| Formula | System | Functional | Remark | Result |
|---|---|---|---|---|
| CH₃-functionalized amorphous SiO₂ (4.1 Si-CH₃ per nm²) | one impact of a neutral 25 eV Xe atom, incident along the normal, on a line that passes 0.98 Å from H 1.2 Å above the top and 1.54 Å from H 1.4 Å above the top, slab at 0 K, at the moment of the greatest force on the projectile | r²SCAN molecular dynamics | one trajectory, not a mean; a learned potential made the glass | force acting on the projectile 9.3 eV/Å; projectile–H nearest-neighbor distance 2.07 angstrom; instantaneous penetration depth of the projectile from the topmost host atom (negative above it) -1.84 angstrom |
| fluorinated monoclinic HfO2(-111), with 18.3 F per nm² | one impact of a neutral 25 eV Ar atom, incident at 75° from the normal, on a line that passes 0.66 Å from F 1.8 Å above the top and 1.29 Å from F 1.0 Å above the top, slab at 0 K, at the moment of the greatest force on the projectile | r²SCAN molecular dynamics | one trajectory, not a mean | force acting on the projectile 17.4 eV/Å; projectile–F nearest-neighbor distance 1.72 angstrom; instantaneous penetration depth of the projectile from the topmost host atom (negative above it) -3.02 angstrom; instantaneous projectile kinetic energy 17.79 eV |
| monolayer of WSe2 | one impact of a neutral 15 eV Ar atom, incident along the normal, aimed at a point 0.1 Å from the highest W atom, on a line that passes 1.84 Å from Se at the top and 1.87 Å from Se at the top, slab at 0 K, at the moment of the greatest force on the projectile | r²SCAN molecular dynamics | one trajectory, not a mean | force acting on the projectile 16.5 eV/Å; projectile–Se nearest-neighbor distance 2.15 angstrom; instantaneous penetration depth of the projectile from the topmost host atom (negative above it) -0.89 angstrom; instantaneous projectile kinetic energy 2.51 eV |
| p(2×1)-O/Mo(110) with O at 0.5 ML in 3-fold hollow sites | one impact of a neutral 50 eV Ar atom, incident at 30° from the normal, on a line that passes 0.18 Å from Mo at the top and 1.82 Å from O 1.1 Å above the top, slab at 0 K, at the moment of the greatest force on the projectile | r²SCAN molecular dynamics | one trajectory, not a mean | force acting on the projectile 124.5 eV/Å; projectile–Mo nearest-neighbor distance 1.36 angstrom; instantaneous penetration depth of the projectile from the topmost host atom (negative above it) -1.14 angstrom; instantaneous projectile kinetic energy 5.48 eV |
| single WS₂ sheet | one impact of a neutral 25 eV Ar atom, impact along the surface normal, aimed at 0.1 Å from the centre of the broadest gap between the top-lying atoms, b = 1.73 Å and b = 1.87 Å relative to two top S atoms, slab at 0 K, at the peak of the force on the projectile | r²SCAN molecular dynamics | one trajectory, not a mean | force acting on the projectile 14.5 eV/Å; projectile–S nearest-neighbor distance 2.01 angstrom; instantaneous penetration depth of the projectile from the topmost host atom (negative above it) -0.69 angstrom; instantaneous projectile kinetic energy 12.07 eV |
| adsorbate-free buckled-dimer Si(100)-p(2×2) surface | one impact of a neutral 50 eV Kr atom, arriving at 90° to the surface plane, directed at a point 0.1 Å from the highest silicon atom, line of approach 0.10 Å from top Si and 1.82 Å from Si 1.4 Å down from the top, target at 0 K, as the force on the impinging particle reaches its maximum | r²SCAN molecular dynamics | one trajectory, not a mean | force acting on the projectile 42.9 eV/Å; projectile–Si nearest-neighbor distance 1.59 angstrom; instantaneous projectile kinetic energy 25.81 eV |
| rearranged form of amorphous Si3N4 with NH2 and NH | one impact of a neutral 35 eV Ar atom, incident along the normal, aimed at a point 0.1 Å from the highest Si atom, on a line that passes 0.60 Å from H 0.7 Å above the top and 0.66 Å from N at the top, slab at 0 K, at the moment of the greatest force on the projectile | r²SCAN molecular dynamics | one trajectory, not a mean; a learned potential made the glass | force acting on the projectile 23.7 eV/Å; projectile–N nearest-neighbor distance 1.68 angstrom; instantaneous penetration depth of the projectile from the topmost host atom (negative above it) -1.18 angstrom |